{"formula": "Nb3Bi", "sg": "Pm-3n", "xc": "DFT (PBEsol)", "remark": "without LO-TO splitting", "highest zone-center phonon frequency [cm-1]": 224}
{"formula": "CaScLi2Ga2", "sg": "P-3m1", "xc": "HISS", "remark": "without LO-TO splitting", "highest zone-center phonon frequency [cm-1]": 404}
{"formula": "Sn2CdBeSbAs3", "sg": "Cm, no. 8", "case": "-1.2% biaxial strain in the (001) plane", "xc": "r2SCAN meta-GGA", "remark": "without LO-TO splitting", "highest zone-center phonon frequency [cm-1]": 479}
{"formula": "Cu2AgPS4", "sg": "Pmn2_1, no. 31", "case": "-0.8% biaxial strain in the (001) plane", "xc": "r2SCAN meta-GGA", "remark": "without LO-TO splitting", "highest zone-center phonon frequency [cm-1]": 506}
{"formula": "GaAl3BAs5", "sg": "R3m", "case": "-1.5% biaxial strain in the (0001) plane", "xc": "r2SCAN meta-GGA", "remark": "without LO-TO splitting", "highest zone-center phonon frequency [cm-1]": 633}
{"formula": "PdIrBaO6", "sg": "P312, no. 149", "case": "-0.8% biaxial strain in the (0001) plane", "xc": "DFT (PBEsol)", "remark": "without LO-TO splitting", "highest zone-center phonon frequency [cm-1]": 674}
{"formula": "CaCsCO3F", "sg": "P-6m2, no. 187", "xc": "r2SCAN meta-GGA", "remark": "without LO-TO splitting", "highest zone-center phonon frequency [cm-1]": 1473}
{"formula": "α′-InAg3", "case": "-1% uniaxial strain along [111]", "xc": "DFT (PBEsol)", "remark": "doubtful: the k-mesh, or the interpolation on it, may be too coarse; without LO-TO splitting", "highest zone-center phonon frequency [cm-1]": 159}